- CdSnGeAsP [P1]: DFT-r2SCAN shear modulus μ 30.7 GPa, Young modulus 78.4 GPa, transverse contraction ratio 0.28, density 5.63 g cm⁻³, bulk modulus (K) 58.0 GPa, elastic anisotropy index Aᵁ 0.34
- AuBiKNa [P2_1/m]: r²SCAN+rVV10 shifted to the HSE06 gap theoretical absorption edge offset above Eg 0.30 eV, photon energy hν at the 10 per micron onset of direct absorption 1.44 eV, absorption coefficient at 589 nm from direct transitions 54 per μm, ideal solar conversion efficiency of a 0.5 micron thick PV cell without phonon-assisted absorption 22.6 %
- GaRhZr4 [I422]: DFT-r2SCAN D(EF) 0.69 per eV per atom
- Co2ScZr3 [Pmc2_1]: DFT-r2SCAN NN Zr–Co separation 2.53 Å, NN Sc–Co separation 2.72 Å
- MgNbRh2 [Fm-3m]: DFT-r2SCAN volume-normalised absorption cross-section of a small spherical particle in water over 400–700 nm 9.0 μm²/μm³, volume-normalised absorption cross-section of a small spherical particle in water over 700–1350 nm 6.4 μm²/μm³
- B2Ir3U [P6/mmm]: DFT-r2SCAN unscreened Drude ħω_p 3.85 eV, ħω of the lowest plasmon 17.54 eV, fraction of incident sunlight absorbed by an opaque specimen 40 %, visible light transmittance of a 10 nm film 20 %, interband ε2 averaged over 800–2500 nm 44
- La5Sn3 [I4/mcm]: DFT-r2SCAN μ_0M_s 0.14 T, spin polarisation at the Fermi level 47 %
- Be2F6Mg [C2/c]: DFT-r2SCAN formation energy relative to the convex hull 12 meV per atom, cohesive energy per atom 5.22 eV atom⁻¹, density 2.65 g cm⁻³
- VPt9Sn2 [P4/mmm]: DFT-r2SCAN V-3d N(EF) per eV per V atom 0.68, Pt-5d N(EF) per eV per Pt atom 0.46, Sn-5s N(EF) per eV per Sn atom 0.006, Sn-5p N(EF) per eV per Sn atom 0.11
- AtBr4K [I4/mcm]: r²SCAN+rVV10 hole effective mass in the ab plane 14 m_0, hole mass parallel to the c-axis 8.0 m_0
- CoGe2Ho [Cmcm]: DFT-r2SCAN Im ε_inter at ħω = 3 eV 13, Im ε_inter at ħω = 5 eV 11
- LiGa2SbO6 [C2/c]: DFT-r2SCAN effective mass of electrons 0.34 m_0
- O7Si2Sn2 [P-1]: DFT-r2SCAN elastic stiffness constant C11 224 GPa, elastic stiffness constant C12 49.4 GPa, elastic stiffness constant C13 60.0 GPa, elastic stiffness constant C22 200 GPa, elastic stiffness constant C23 48.1 GPa, elastic stiffness constant C33 189 GPa
- AlCu4Lu [Cmmm]: DFT-r2SCAN Lu 5d electron count per atom (filled states) 2.3, centroid of the occupied Lu 5d PDOS (EF = 0) -2.68 eV, Lu 4f electron count per atom (filled states) 14, centroid of the occupied Lu 4f PDOS (EF = 0) -5.02 eV, Cu 3d electron count per atom (filled states) 9.7, centroid of the occupied Cu 3d PDOS (EF = 0) -3.35 eV
- CaCoGa3 [Pnma]: DFT-r2SCAN formation enthalpy -0.36 eV atom⁻¹
- CoInPdSc [F-43m]: DFT-r2SCAN Re(ε) at 633 nm 0.51, imaginary part of the dielectric function at 633 nm 14
- HfRu5Ti4 [P4/mmm]: DFT-r2SCAN total DOS at the Fermi energy calculated with SOC 0.22 per eV per atom, cohesive energy with SOC 6.34 eV atom⁻¹
- CdCoO6Pu [P-31c]: r²SCAN+U ⟨V_Bader⟩(Cd) 14.2 Å³, ⟨V_Bader⟩(Co) 7.2 Å³, ⟨V_Bader⟩(Pu) 13.1 Å³, ⟨V_Bader⟩(O) 12.6 Å³
- Ca2O6TaTl [R3]: DFT-r2SCAN formation energy relative to the convex hull 32 meV per atom, cohesive energy per atom 5.80 eV atom⁻¹, density 6.94 g cm⁻³, E_form (SOC) -2.660 eV atom⁻¹
- In2PtY8 [C2/m]: DFT-r2SCAN volume-normalised absorption cross-section of a small spherical particle in water over 400–700 nm 22 μm²/μm³, volume-normalised absorption cross-section of a small spherical particle in water over 700–1350 nm 5.4 μm²/μm³
- NbO6RbW [Imma]: DFT-r2SCAN theoretical spin-orbit-corrected direct band-gap energy 3.29 eV
- GaK3Sb4Sr3 [P6_3mc], recoil-free γ-ray resonance absorption by antimony-121: r²SCAN+rVV10 average isomer shift relative to InSb 1.03 mm/s
- La5Y6Sc [C2/m]: DFT-r2SCAN log-log slope of magnetic moment versus volume 2.38, bulk modulus (K) 30.6 GPa
- CuGaTi [P6_3/mmc]: DFT-r2SCAN Ti 3d electron count per atom (filled states) 2.9, centroid of the occupied Ti 3d PDOS (EF = 0) -1.82 eV, Cu 3d electron count per atom (filled states) 9.6, centroid of the occupied Cu 3d PDOS (EF = 0) -3.65 eV, Ga 4s electron count per atom (filled states) 1.3, centroid of the occupied Ga 4s PDOS (EF = 0) -7.08 eV
- BaGe3Zn [I4mm]: DFT-r2SCAN NN Zn–Ge separation 2.59 Å, NN Ba–Ge separation 3.45 Å
- KSc(SO4)2 [P-3m1]: DFT-r2SCAN effective mass of electrons 1.50 m_0
- AgAlGa2Sr [I-4m2]: DFT-r2SCAN Al 3p electron count per atom (filled states) 2.3, centroid of the occupied Al 3p PDOS (EF = 0) -3.20 eV
- Fe3O13P3Pb [P2_1/m]: r²SCAN+U shifted to the HSE06 gap photon energy hν at the 1 per micron onset of direct absorption 3.48 eV, theoretical absorption edge offset above Eg 0.33 eV, photon energy hν at the 10 per micron onset of direct absorption 3.72 eV, absorption coefficient at 589 nm from direct transitions 0.00 per μm, ideal solar conversion efficiency of a 0.5 micron thick PV cell without phonon-assisted absorption 1.4 %
- C12H8O4N2 [P-1]: r²SCAN+rVV10 C 2p electron count per atom (filled states) 2.5, carbon 2p band centre (filled states only, valence band top at zero) -4.90 eV, H 1s electron count per atom (filled states) 0.6, hydrogen 1s band centre (filled states only, valence band top at zero) -6.04 eV, O 2p electron count per atom (filled states) 4.6, oxygen 2p band centre (filled states only, valence band top at zero) -4.18 eV
- N2SU2 [P-3m1]: DFT-r2SCAN U-6d N(EF) per eV per U atom 0.14, U-5f N(EF) per eV per U atom 1.79, N-2p N(EF) per eV per N atom 0.032, S-3p N(EF) per eV per S atom 0.070
- Au2I4RbTl [I222]: r²SCAN+rVV10 shifted to the HSE06 gap photon energy hν at the 1 per micron onset of direct absorption 3.43 eV, theoretical absorption edge offset above Eg 0.33 eV, photon energy hν at the 10 per micron onset of direct absorption 3.50 eV, absorption coefficient at 589 nm from direct transitions 0.00 per μm, ideal solar conversion efficiency of a 0.5 micron thick PV cell without phonon-assisted absorption 1.4 %
- AuBa3Mg [C2/m]: DFT-r2SCAN average Bader charge of Ba 0.85 e, average Bader charge of Mg -1.14 e, average Bader charge of Au -1.40 e